{"compound": "TaSi2", "space_group": "P6222", "system": "anti-site disordering, degree of long-range order η = 0.50, 1 for perfect order, 0 for a random alloy", "method": "DFT (PBEsol)", "remark": "the lattice partly rebuilt itself on relaxing; a cell changed shape, which a film might not allow", "smallest nearest-neighbour separation between tantalum atoms [Å]": 2.65, "smallest separation between any tantalum atom and its nearest silicon neighbour [Å]": 2.44, "smallest nearest-neighbour separation between silicon atoms [Å]": 2.30}